DFT results

HSE06 run on Na3BiSb2Te6 (C2/m, #12) (remark: doubtful: it includes the strain energy of another functional's geometry) finished: formation energy referenced to the R-3m phases of NaBiTe2 and NaSbTe2 = 0.563 meV/atom